cassiterite (tin dioxide), Mo on the Sn site, charge 0, spin 1, about C2h symmetry, nucleus: Mo with 6 O at 2.01 to 2.06 Å, part of the defect and with the most spin by DD-PBE0 on HSE06 geometries (remark: transition-metal guests' couplings missed their lab check; the orbital term is left out, and may be large) -> ⁹⁵Mo Fermi contact coupling 81.0 MHz, anisotropic ⁹⁵Mo hyperfine constant b (A∥ = a + 2b) -14.4 MHz
monoclinic zirconia, Mo on the Zr site, charge -1, spin 3/2, about C1 symmetry, nucleus: Mo with 6 O at 2.03 to 2.25 Å, part of the defect and with the most spin by DD-PBE0 on HSE06 geometries (remark: transition-metal guests' couplings missed their lab check; the orbital term is left out, and may be large) -> ⁹⁵Mo Fermi contact coupling 91.8 MHz, anisotropic ⁹⁵Mo hyperfine constant b (A∥ = a + 2b) -2.10 MHz